First-principles data

1. a-Ga-Zn-O (cation ratio Ga:Zn = 2:1), O atom (bonded to 1 Ga and 2 Zn; 3.39 Å from the defect) at an O vacancy (charge +2; the missing O was bonded to 2 Ga and 1 Zn; nearest metals Ga at 1.9 Å, Ga at 2.0 Å, Zn at 2.0 Å, Zn at 3.2 Å and Ga at 3.3 Å): r²SCAN (remark: such values missed their lab check; a learned potential made the glass; includes a lasting rearrangement of the glass) ¹⁷O QCC (C_Q) 5.07 MHz, electric field gradient asymmetry parameter 0.56
2. a-In-Ga-O (cation ratio In:Ga = 1:5), O atom (bonded to 3 Ga; 3.46 Å from the defect) at interstitial H (charge -1; as a hydroxyl; nearest metals Ga at 2.2 Å, Ga at 2.3 Å, Ga at 2.3 Å, Ga at 2.6 Å and Ga at 2.7 Å): r²SCAN (remark: such values missed their lab check; a learned potential made the glass; metals trap two of the electrons, and in HSE06 such forms are almost never as stable as charge +1; includes a lasting rearrangement of the glass) ¹⁷O QCC (C_Q) 4.67 MHz, electric field gradient asymmetry parameter 0.77
3. In-Ga-Zn oxide (amorphous, 2:3:1 metal atomic ratio), O atom (bonded to 2 In and 1 Ga at 1.86 to 2.15 Å), quenched sample no. 6, free of defects: r²SCAN (remark: such values missed their lab check; a learned potential made the glass) ¹⁷O QCC (C_Q) 4.69 MHz, electric field gradient asymmetry parameter 0.34
4. In<sub>2</sub>O<sub>3</sub> in the amorphous phase, O atom (bonded to 4 In; 2.91 Å from the defect) at interstitial H (charge -1; as a hydroxyl; nearest metals In at 2.6 Å, In at 2.7 Å, In at 2.7 Å, In at 2.9 Å and In at 2.9 Å): HSE06 on r2SCAN geometries (remark: such values missed their lab check; a learned potential made the glass; metals trap two of the electrons, and in HSE06 such forms are almost never as stable as charge +1; includes a lasting rearrangement of the glass) ¹⁷O QCC (C_Q) -3.30 MHz